Calculated properties

crystal	space group	case	theory	result
orthorhombic Al1 As1 Ga1 N1	No. 17	(110) slab, 7.1 Å slab	HSE	calculated direct band gap 1.730 eV
orthorhombic Al1 La1 Zn1	No. 44	(100) slab, 6.9 Å slab	WC	work function 2.9 eV